When Y-O bond breaking by H$_{3}$PO$_{4}$(aq) in Y$_{2}$O$_{3}$ modeled as an Y(OH)F(H$_{2}$O)-OY(OH)$_{2}$(H$_{2}$O) cluster (3 further explicit waters, etchant at 1 mol/L, an alternative to the lowest path found, a path on which the metal first binds the new group) is calculated with LC-ωPBE-D3(BJ)/SMD//B3LYP-D4 (remark: this method missed its lab check; rough, as a constrained structure stands in for a saddle; the metal has fewer neighbors than in many solids, so may react far more easily than its film; the metal may hold too few waters; ωB97M-V's barriers on metals are below measured ones; forms with a further bridge, which can be much lower, were left out), the Gibbs energy barrier at 25 °C (largest rise from the reactants or any minimum reached first) is 31.4 kJ/mol. When the point defect La$_{\mathrm{Hf}}$ in monoclinic HfO$_{2}$ (P2$_{1}$/c) (charge +2, spin 3/2, about C1 symmetry, nucleus: O with 3 Hf at 2.13 to 2.17 Å, 1 La at 2.37 Å and 1 O at 2.37 Å, 2.37 Å from the atom with the most spin) is calculated with HSE06 (remark: a lower, rearranged state exists), the principal ¹⁷O hyperfine value (smallest in size) is 1.06 MHz, the principal ¹⁷O hyperfine value (middle in size) is 1.28 MHz, the principal ¹⁷O hyperfine value (largest in size) is -8.64 MHz and the core-polarization part of the isotropic ¹⁷O hyperfine coupling is 2.70 MHz. We ran rev-vdW-DF2 on CH$_{3}$CCH(a) → CH$_{2}$CCH(a) + H(a) on the Mo(111) facet (remark: not checked against measurements) and found that its reaction energy (each species adsorbed separately) is -0.36 eV. When the reaction MoCl5 → MoCl4* + Cl* at a full inhibitor layer of 3-hexyne (bound by hexyne → C6H9* + ½ H2; 3.0 per nm²) on bare Pt(111) slab (1.67 nm² cell) is calculated with optB88-vdW//r2SCAN+rVV10 (remark: not checked against measurements; a surface atom is drawn up, over an unknown barrier; an unconfirmed saddle; the adsorbed precursor is ionized, so this holds only at about one per cell), the activation barrier (from the adsorbed state) is 2.17 eV. We ran PBEsol + Landauer transport on Al at the Σ7 (21$\bar{3}$0) symmetric tilt boundary about [0001] in hcp Ru (substituting for Ru, 1.64 solute atoms per nm²) (remark: the same calculation in r2SCAN missed its lab check on pure metals' clean boundaries; may not be converged) and found that its specific resistance added to the clean boundary's is 0.123 fΩ m², its specific resistance is 0.702 fΩ m², its mean electron reflection probability is 50.6 % and its Landauer conductance per area is 0.7207 ×10¹⁵ S/m². We ran B2GP-PLYP-D3(BJ)//ωB97X-D3(BJ) on the gas-phase dissociation SiF(OEt) → SiF + OEt (remark: not checked against measurements; a structure keeps a stray imaginary mode) and found that its bond dissociation energy at 0 K is 4.96 eV. When a Ga atom (bonded to 4 O; 3.97 Å from the defect) (the higher in coupling of 2 such) at interstitial H (charge -1; as H on metal; nearest metals Zn at 1.6 Å, In at 1.8 Å, Ga at 2.5 Å, Zn at 3.0 Å and In at 3.2 Å) in amorphous InGaZnO$_{4}$ quenched at 270 K/ps is calculated with LAK on r2SCAN geometries (remark: such values missed their lab check; a learned potential made the glass; usually not the lowest form at this charge), the quadrupole coupling C_Q of ⁷¹Ga is 17.7 MHz. When the point defect V$_{\mathrm{Ga}}$ in zinc-blende GaP (charge 0, spin 3/2, about Td symmetry, nucleus: Ga with 4 P at 2.36 to 2.37 Å, 5.98 Å from the atom with the most spin, mean of 12 alike) is calculated with HSE06, the net spin on the atom (in its Voronoi cell) is 0.006 electrons, the net p spin on the atom (in its PAW sphere) is 0.005 electrons and the net d spin on the atom (in its PAW sphere) is 0.002 electrons. When an O atom (bonded to 3 In and 1 Ga at 2.01 to 2.36 Å) in In-Ga-Zn oxide (amorphous, 4:2:3 metal atomic ratio) (defect-free, quenched sample 4) is calculated with r2SCAN with semicore states (remark: such values missed their lab check; a learned potential made the glass), the quadrupole coupling C_Q of ¹⁷O is 3.13 MHz. We ran r2SCAN+rVV10//rev-vdW-DF2 on SiF$_{4}$(a) → SiF$_{3}$(a) + F(a) on the Ir(111) facet (remark: not checked against measurements) and found that its reaction energy (each species adsorbed separately) is 0.39 eV. When gaseous BCl2(NCO) (name: dichloro(isocyanato)borane) is calculated with CCSD(T)//ωB97X-D3(BJ) (remark: not checked against measurements), the vertical ionization energy is 11.65 eV, the adiabatic ionization energy is 11.37 eV, the adiabatic electron affinity is 0.54 eV and the anion vertical detachment energy is 1.68 eV. We ran r2SCAN with HSE06 band edges on the point defect P$_{\mathrm{i}}$ in wurtzite GaN (remark: a lower state may be missing; an unsure finite-size correction; the host's gap may be too narrow) and found that its transition level above valence band (+3/+1) is 1.51 eV and its transition level below conduction band (+3/+1) is 1.70 eV. We ran rev-vdW-DF2 on CH$_{3}$N(CH)CH$_{2}$ adsorbed on RhAl(110) exposing both Al and Rh atoms and found that its net Bader charge on the adsorbate is -0.14 e, its work function change on adsorption (one adsorbate per 1.01 nm²) is -1.15 eV and its highest harmonic wavenumber of the adsorbate is 3046 cm-1. When CrB4 (Immm) (r2SCAN structure, axes a < b < c) is calculated with HSE06 (remark: the lattice has imaginary phonons at 295 K in one or more functionals), the ballistic conductance per area (across the (001) plane) is 0.157 ×10¹⁵ S/m², the ballistic conductance per area (across the (100) plane) is 0.0649 ×10¹⁵ S/m², the ballistic conductance per area (across the (010) plane) is 0.171 ×10¹⁵ S/m², the ballistic conductance per area (across the (110) plane) is 0.105 ×10¹⁵ S/m², the ballistic conductance per area (across the (101) plane) is 0.103 ×10¹⁵ S/m² and the ballistic conductance per area (across the (011) plane) is 0.173 ×10¹⁵ S/m². When C on Si's site near the interface of SiO2 on 4H-SiC(1-100) (2.8 Å into the 4H-SiC from interface 1, at a site bonded to 4 C) is calculated with HSE06 (remark: one site in one model), the net spin moment (charge state -2) is 0.00 μB, the length of the C atom's shortest bond, to C (charge state -2) is 1.588 Å and the intrinsic atomic orbital (IAO) charge of the C atom (charge state -2) is -0.26 e. We ran LAK on r2SCAN geometries on a Zn atom (bonded to 4 O; 3.17 Å from the defect) at an O vacancy holding one H (charge -1; as H on metal; the missing O was bonded to 3 Ga; nearest metals Ga at 1.8 Å, Ga at 1.9 Å, Ga at 2.3 Å, Zn at 3.1 Å and Zn at 3.2 Å) in amorphous Ga-Zn-O with Ga:Zn = 1:1 (remark: such values missed their lab check; a learned potential made the glass; metals trap two of the electrons, and in HSE06 such forms are almost never as stable as charge +1) and found that its quadrupole coupling C_Q of ⁶⁷Zn is -22.0 MHz.